Calculated properties

HSE06 run on 4H-carborundum (space group P6₃mc), W_Si, 4H polytype, charge -1, spin 3/2, on the hexagonal site of Si, about C3v symmetry, nucleus: C with 4 Si at 1.88 to 1.91 Å, 4.74 Å from the atom with the most spin, mean of 3 alike finished: principal ¹³C hyperfine coupling constant of smallest magnitude = 10.9 MHz, intermediate-magnitude principal value of the ¹³C hyperfine tensor = 10.9 MHz, ¹³C hyperfine principal value Azz (largest in magnitude) = 12.7 MHz, core-polarization correction to the ¹³C Fermi-contact hyperfine coupling = -0.25 MHz